Ni$_9$Si$_3$Y (C2/m, no. 12) was studied in r2SCAN, where its absorption of a small sphere in water (400 to 700 nm) equals 19 μm²/μm³ and its absorption of a small sphere in water (700 to 1350 nm) equals 4.4 μm²/μm³.
Within r2SCAN, HfPdZr (P4/mmm, no. 123) is found to have an absorption of a small sphere in water (400 to 700 nm) of 13 μm²/μm³ and an absorption of a small sphere in water (700 to 1350 nm) of 4.5 μm²/μm³.
Within r2SCAN, Al$_2$LaY (Fm$\bar{3}$m, no. 225) is found to have an absorption of a small sphere in water (400 to 700 nm) of 12 μm²/μm³ and an absorption of a small sphere in water (700 to 1350 nm) of 2.8 μm²/μm³.
Ca$_3$CuGe$_2$In$_3$ (P$\bar{6}$2m, no. 189) was studied in r2SCAN, where its absorption of a small sphere in water (400 to 700 nm) equals 14 μm²/μm³ and its absorption of a small sphere in water (700 to 1350 nm) equals 3.9 μm²/μm³.
Within r2SCAN, NbRuV$_2$ (P4/mmm, no. 123) is found to have an absorption of a small sphere in water (400 to 700 nm) of 9.7 μm²/μm³ and an absorption of a small sphere in water (700 to 1350 nm) of 2.7 μm²/μm³.
Within r2SCAN, C$_2$Hf$_2$Zr (R$\bar{3}$m, no. 166) is found to have an absorption of a small sphere in water (400 to 700 nm) of 14 μm²/μm³ and an absorption of a small sphere in water (700 to 1350 nm) of 7.7 μm²/μm³.
Within r2SCAN, Mo$_2$N$_5$Sr$_2$ (Pmm2, no. 25) is found to have an absorption of a small sphere in water (400 to 700 nm) of 8.5 μm²/μm³ and an absorption of a small sphere in water (700 to 1350 nm) of 4.0 μm²/μm³.
P$_2$Y (P2$_1$/c, no. 14) was studied in r2SCAN, where its absorption of a small sphere in water (400 to 700 nm) equals 6.7 μm²/μm³ and its absorption of a small sphere in water (700 to 1350 nm) equals 1.3 μm²/μm³.
Au$_8$BiSn$_2$ (C2/m, no. 12) was studied in r2SCAN, where its absorption of a small sphere in water (400 to 700 nm) equals 14 μm²/μm³ and its absorption of a small sphere in water (700 to 1350 nm) equals 2.7 μm²/μm³.
AgAu$_5$Mg$_2$ (Pbam, no. 55) was studied in r2SCAN, where its absorption of a small sphere in water (400 to 700 nm) equals 26 μm²/μm³ and its absorption of a small sphere in water (700 to 1350 nm) equals 1.4 μm²/μm³.
Sr2Ag3Ga4Al (P-4m2) was studied in r2SCAN, where its absorption of a small sphere in water (400 to 700 nm) equals 24 μm²/μm³ and its absorption of a small sphere in water (700 to 1350 nm) equals 5.0 μm²/μm³.
Within r2SCAN+rVV10, Cu2(SeH)Se (C2/m) is found to have an absorption of a small sphere in water (400 to 700 nm) of 10 μm²/μm³ and an absorption of a small sphere in water (700 to 1350 nm) of 22 μm²/μm³.
Within r2SCAN, Hf$_3$Pt$_{12}$Zn (P4/mmm, no. 123) is found to have an absorption of a small sphere in water (400 to 700 nm) of 7.9 μm²/μm³ and an absorption of a small sphere in water (700 to 1350 nm) of 2.6 μm²/μm³.
RuZn$_3$ (I4/mmm, no. 139) was studied in r2SCAN, where its absorption of a small sphere in water (400 to 700 nm) equals 13 μm²/μm³ and its absorption of a small sphere in water (700 to 1350 nm) equals 5.2 μm²/μm³.
Within r2SCAN, TmAuIn (P-62m) is found to have an absorption of a small sphere in water (400 to 700 nm) of 15 μm²/μm³ and an absorption of a small sphere in water (700 to 1350 nm) of 3.3 μm²/μm³.
MgSn$_3$ (Pm$\bar{3}$m, no. 221) was studied in r2SCAN, where its absorption of a small sphere in water (400 to 700 nm) equals 6.0 μm²/μm³ and its absorption of a small sphere in water (700 to 1350 nm) equals 1.0 μm²/μm³.
Within r2SCAN, Sn$_2$TaTi$_3$ (Cmmm, no. 65) is found to have an absorption of a small sphere in water (400 to 700 nm) of 14 μm²/μm³ and an absorption of a small sphere in water (700 to 1350 nm) of 4.3 μm²/μm³.
AuFeRh (Cmcm, no. 63) was studied in r2SCAN, where its absorption of a small sphere in water (400 to 700 nm) equals 13 μm²/μm³ and its absorption of a small sphere in water (700 to 1350 nm) equals 4.1 μm²/μm³.
Cu$_3$LaO$_{12}$Rh$_4$ (Im$\bar{3}$, no. 204) was studied in r2SCAN+U, where its absorption of a small sphere in water (400 to 700 nm) equals 12 μm²/μm³ and its absorption of a small sphere in water (700 to 1350 nm) equals 3.0 μm²/μm³.
Ir$_8$Mg$_3$Sc (P3m1, no. 156) was studied in r2SCAN, where its absorption of a small sphere in water (400 to 700 nm) equals 12 μm²/μm³ and its absorption of a small sphere in water (700 to 1350 nm) equals 3.0 μm²/μm³.
Within r2SCAN, MoCr2Rh5 (I4/mmm) is found to have an absorption of a small sphere in water (400 to 700 nm) of 9.2 μm²/μm³ and an absorption of a small sphere in water (700 to 1350 nm) of 2.3 μm²/μm³.
Ga$_7$Mg$_3$Pd$_4$ (C2/m, no. 12) was studied in r2SCAN, where its absorption of a small sphere in water (400 to 700 nm) equals 15 μm²/μm³ and its absorption of a small sphere in water (700 to 1350 nm) equals 5.1 μm²/μm³.
Within r2SCAN, As$_4$Ca$_3$Rh$_2$ (C2/m, no. 12) is found to have an absorption of a small sphere in water (400 to 700 nm) of 19 μm²/μm³ and an absorption of a small sphere in water (700 to 1350 nm) of 5.4 μm²/μm³.
Within r2SCAN, Pd$_2$RhTi (P4/mmm, no. 123) is found to have an absorption of a small sphere in water (400 to 700 nm) of 7.8 μm²/μm³ and an absorption of a small sphere in water (700 to 1350 nm) of 2.3 μm²/μm³.